Computed values

LAK on r²SCAN geometries gives a Zn atom (with a share of the trapped electrons; neighbours O at 1.99, 2.00 and 2.04 Å; nearest metal Zn at 2.35 Å; 2.98 Å from the defect) at an O vacancy holding one H (charge -1; as H on metal; the missing O was bonded to 1 In, 2 Ga and 1 Zn; nearest metals Ga at 1.9 Å, Ga at 2.2 Å, In at 2.3 Å, Ga at 2.9 Å and Zn at 3.0 Å) in reduced-density amorphous InGaZnO4 (ρ = 4.75 g cm⁻³) (remark: such values missed their lab check; a learned potential made the glass; metals trap two of the electrons, and in HSE06 such forms are almost never as stable as charge +1) a QCC C_Q for Zn-67 of 13.9 MHz and an EFG asymmetry parameter η of 0.84.